1. orthorhombic IrSi: TASK (remark: not checked against measurements; the lattice has imaginary phonons at 295 K in one or more functionals) ballistic conductance per unit area across the (111) plane 0.582 ×10¹⁵ S/m², orientation-averaged ballistic conductance per unit area 0.445 ×10¹⁵ S/m²